| Crystal | Symmetry | Theory | Remark | Result |
|---|---|---|---|---|
| tetragonal Fe₂MgMnN | #123 | PBEsol | - | elastic tensor component C13 119.8 GPa; elastic tensor component C33 419.3 GPa; elastic tensor component C44 105.1 GPa; maximum site-projected spin moment 1.432 Bohr magnetons; spin-orbit-induced magnetic anisotropy energy (positive for an easy axis) -0.022 meV atom⁻¹; magnetocrystalline anisotropy constant K (K > 0 for an easy axis) -0.328 MJ/m³ |
| tetragonal BaClSe₂Y | #123 | PBEsol | - | elastic tensor component C13 14.29 GPa; elastic tensor component C33 122.3 GPa; elastic tensor component C44 12.95 GPa; isotropic Poisson ratio (VRH) 0.289; aggregate compressional wave velocity VP 4.241 km/s; vt (polycrystal) 2.310 km/s |
| tetragonal CoNi₃Pt₄ | #139 | PBEsol | - | elastic tensor component C13 200.4 GPa; elastic tensor component C33 325.8 GPa; elastic tensor component C44 137.3 GPa; maximum site-projected spin moment 1.899 Bohr magnetons; μ_orb of the most magnetic element 0.082 Bohr magnetons; isotropic Poisson ratio (VRH) 0.311 |
| tetragonal B₂Fe₃ | #127 | PBEsol | - | elastic tensor component C13 203.1 GPa; elastic tensor component C33 337.2 GPa; elastic tensor component C44 201.3 GPa; maximum site-projected spin moment 1.826 Bohr magnetons; spin-orbit-induced magnetic anisotropy energy (positive for an easy axis) -0.020 meV atom⁻¹; magnetocrystalline anisotropy constant K (K > 0 for an easy axis) -0.392 MJ/m³ |
| trigonal Be₃S₄Te₂Zn₃ | #156 | PBEsol | - | elastic tensor component C13 37.01 GPa; elastic tensor component C33 154.2 GPa; elastic tensor component C44 33.10 GPa; isotropic Poisson ratio (VRH) 0.272; aggregate compressional wave velocity VP 5.372 km/s; vt (polycrystal) 3.007 km/s |
| WN2 | R-3m | r2SCAN | - | elastic tensor component C13 294.5 GPa; elastic tensor component C33 456.8 GPa; elastic tensor component C44 159.3 GPa; isotropic Poisson ratio (VRH) 0.410; aggregate compressional wave velocity VP 5.968 km/s; vt (polycrystal) 2.334 km/s |
| tetragonal CoCr₄IrSi₂ | #115 | PBEsol | doubtful | elastic tensor component C13 190.9 GPa; elastic tensor component C33 327.6 GPa; elastic tensor component C44 74.07 GPa; maximum site-projected spin moment 1.496 Bohr magnetons; isotropic Poisson ratio (VRH) 0.354; aggregate compressional wave velocity VP 6.045 km/s |
| Ta2CrCo | P4/mmm | r2SCAN | - | elastic tensor component C13 149.3 GPa; elastic tensor component C33 405.2 GPa; elastic tensor component C44 62.28 GPa; isotropic Poisson ratio (VRH) 0.355; aggregate compressional wave velocity VP 4.985 km/s; vt (polycrystal) 2.366 km/s |